DFT results

crystal, space group, system, theory, remark, surface energy per unit area [J m-2]
SnHg3S4 (100) surface, I-42m, 12.0 Å slab, r2SCAN+SOC, doubtful: it includes the strain energy of another functional's geometry, 0.16